Simulation summary

* LaPdGe (lanthanum palladium germanide) (P63/mmc, #194), (10-12) slab: r²SCAN E_vac − E_F 2.8 eV
* Pd13Al2 (C2/m), (010) surface: GGA-PBEsol E_vac − E_F 4.8 eV
* La3Pt4In7 (C2/m), (001) surface: r²SCAN E_vac − E_F 4.0 eV
* Hf2ZrGaN (Cmcm), (130) surface: r²SCAN E_vac − E_F 3.9 eV
* intermetallic MoPd(102) surface (Pmma, #51): r²SCAN E_vac − E_F 4.6 eV
* intermetallic ScHf3Zr2(10-13) surface (P-62m, #189): r²SCAN E_vac − E_F 3.6 eV
* epsilon-Hf3N2(01-15) surface: r²SCAN E_vac − E_F 3.3 eV
* intermetallic IrZn4(121) surface (I4/m, #87): GGA-PBEsol E_vac − E_F 4.7 eV